First-principles data

tetragonal Ni$_{2}$HfGe$_{2}$ [I4/mmm], substitutional copper impurity at the nickel site (CuNi), doped with 25% copper; PBEsol+DMFT; largest lasting moment of a d shell in the paramagnet: 0.051 μB; largest instantaneous moment of a d shell: 0.958 μB
trigonal CoAg [P$\bar{3}$m1]; PBEsol+DMFT; largest lasting moment of a d shell in the paramagnet: 1.711 μB; largest instantaneous moment of a d shell: 1.900 μB
cubic VIrCoGa [F$\bar{4}$3m]; PBEsol+DMFT; largest lasting moment of a d shell in the paramagnet: 1.302 μB; largest instantaneous moment of a d shell: 1.837 μB
orthorhombic MgVO$_{3}$ [Cmcm], (110) surface, film 4.7 angstroms in thickness; PBEsol+DMFT; largest lasting moment of a d shell in the paramagnet: 0.948 μB; largest instantaneous moment of a d shell: 1.590 μB
rhombohedral BaMnS$_{2}$O$_{8}$ [R$\bar{3}$]; PBEsol+DMFT; largest lasting moment of a d shell in the paramagnet: 4.871 μB; largest instantaneous moment of a d shell: 4.884 μB
orthorhombic CrGe$_{2}$ [Pnma], (001) surface, film 12.3 angstroms in thickness; PBEsol+DMFT; largest lasting moment of a d shell in the paramagnet: 3.365 μB; largest instantaneous moment of a d shell: 3.627 μB
Ti2ZnSn [I4/mmm], (100) surface, 4.0 Å film; PBEsol+DMFT; largest lasting moment of a d shell in the paramagnet: 0.824 μB; largest instantaneous moment of a d shell: 1.833 μB; mass enhancement of the quasiparticles: 1.948
Ru2Al3 [I4/mmm], Mn substituting for Al (next to 6 Al and 8 Ru), 1 in 15; PBEsol+DMFT; largest lasting moment of a d shell in the paramagnet: 3.258 μB; largest instantaneous moment of a d shell: 3.502 μB
tetragonal MnGaGe [P4/nmm], substitutional indium impurity at the germanium site (InGe), 1 in every 8 substituted; PBEsol+DMFT; largest lasting moment of a d shell in the paramagnet: 2.624 μB; largest instantaneous moment of a d shell: 3.043 μB
orthorhombic Ti$_{2}$V$_{2}$GaS$_{8}$ [Imm2], substitutional tin impurity at the titanium site ($\mathrm{Sn_{Ti}}$), 1 in every 4 substituted; PBEsol+DMFT; largest lasting moment of a d shell in the paramagnet: 1.677 μB; largest instantaneous moment of a d shell: 2.288 μB
Rb2NaRuF6 [Fm-3m], (110) surface, 9.0 Å film; PBEsol+DMFT; largest lasting moment of a d shell in the paramagnet: 0.957 μB; largest instantaneous moment of a d shell: 1.231 μB
monoclinic Mn$_{2}$Ta$_{2}$O$_{7}$ [C2/m]; PBEsol+DMFT (remark: not the ground state); largest lasting moment of a d shell in the paramagnet: 4.853 μB; largest instantaneous moment of a d shell: 4.868 μB
HfCo2Al [Fm-3m], Zr substituting for Hf, 1 in 8; PBEsol+DMFT; largest lasting moment of a d shell in the paramagnet: 0.364 μB; largest instantaneous moment of a d shell: 1.416 μB
rock-salt PbTe [Fm-3m], Mn substituting for Pb, 1 in 16; PBEsol+DMFT; largest lasting moment of a d shell in the paramagnet: 4.850 μB; largest instantaneous moment of a d shell: 4.866 μB
cubic MnRu$_{2}$As [Fm$\bar{3}$m], neutral ruthenium antisite on the manganese site (RuMn), supercell of 32 atoms; PBEsol+DMFT; largest lasting moment of a d shell in the paramagnet: 3.572 μB; largest instantaneous moment of a d shell: 3.727 μB
tetragonal AgZn$_{2}$MnS$_{4}$ [I$\bar{4}$2m], substitutional bromine impurity at the sulfur site (BrS), 1 in every 16 substituted; PBEsol+DMFT; largest lasting moment of a d shell in the paramagnet: 4.345 μB; largest instantaneous moment of a d shell: 4.409 μB